Computed values

When the (201) surface of Ba-Ag-Cd compound BaAg4Cd (Cmmm) is calculated with DFT-PBEsol, the γ_surf is 0.74 J m⁻².
We ran DFT (r2SCAN) on the Ti-Pd-Pb compound TiPdPb (I-4c2) and found that its V/N is 20.0 A^3/atom.
When the calcium hafnium nitride CaHf3N4 (Pm-3m) is calculated with DFT (r2SCAN), the V/N is 12.0 A^3/atom.
We ran r²SCAN+rVV10 on ordered YSe0.75S0.25 (P4/mmm) and found that its magnetic moment per atom is 0.00 μ_B/atom.
We ran r²SCAN+rVV10 on Pt2S3 (platinum sesquisulfide) (R-3m) and found that its E_form is -0.40 eV/atom.
When LiNiBeSi (F-43m) is calculated with r²SCAN+rVV10, the bulk modulus B_0 is 139 GPa.
We ran r²SCAN+rVV10 on ordered AgMg2.5Cd1.5I9 (P1) and found that its modulus of elasticity in shear is 9 GPa and its Young modulus is 23 GPa.
When the (112) surface of LuNi2B2C (I4/mmm) (no spin) is calculated with DFT (r2SCAN), the work function is 4.21 eV.
We ran Meep, on r²SCAN+D4 on Zr2Hf2C3Cl2 (R-3m) and found that its ER of the wire-grid polarizer (WGP) at 193 nm is 38.1 dB and its wire-grid polarizer transmittance at 193 nm is 27 %.
When the (11-20) Pt4Ge3Sb2Te3 surface (R3) is calculated with r²SCAN+rVV10 (remark: may be polar), the γ_surf is 1.30 J m⁻².
We ran r²SCAN+U on the rhodium vanadium oxide Rh11VO18 (P-3) and found that its largest atom-resolved magnetic moment is 1.46 μ_B, its saturation magnetization is 0.00 T and its magnetic energy difference ΔE = E_other − E_FM (lowest-energy other order) is -10 meV per magnetic atom.
We ran a learned potential, harmonic, on a structure that the potential relaxed and DFT didn't on WTa2CN2 (Amm2) and found that its lowest zone-center optical phonon frequency (MLIP, imaginary shown as negative) is 150 cm-1, its MLIP highest zone-center phonon frequency without the non-analytical correction is 765 cm-1, its minimum phonon frequency over cell-doubling q-points with a machine-learned interatomic potential (negative values denote imaginary frequencies) is 98 cm-1, its wavenumber of the largest imaginary mode from a machine-learned force field (written as negative, 0 if absent) is 0 cm-1, its MLIP maximum phonon frequency is 777 cm-1 and its average phonon frequency from a machine-learning interatomic potential is 418 cm-1.
We ran DFT (r2SCAN) on the Li-Al compound LiAl3 (R-3m) and found that its E_form is -0.02 eV/atom.
When CsCdGaF6 (Pnma) is calculated with hybrid DFT (HSE06), the V/N is 16.7 A^3/atom.
When the (10-11) MoSc2C2N surface (P6_3/mmc) is calculated with DFT (r2SCAN) (remark: perhaps lowered by a distortion), the γ_surf is 2.05 J m⁻².
We ran DFT (r2SCAN) on the scandium rhodium antimonide Sc3Rh4Sb3 (Imm2) and found that its magnetic moment per atom is 0.00 μ_B/atom.